Calculated properties

formula, system, theory, average Cu 2p3/2 binding energy in the initial-state approximation [eV], range of initial-state Cu 2p3/2 binding energies across sites [eV]
wurtzite-stannite copper cadmium germanium sulfide, element: Cu, "r²SCAN, initial state alone", 931.33, 0.00